Computed values

[PET-OMAD-S (machine-learned potential)] AgCd2Zn (Fm-3m, #225): formation energy = 0.00 eV atom⁻¹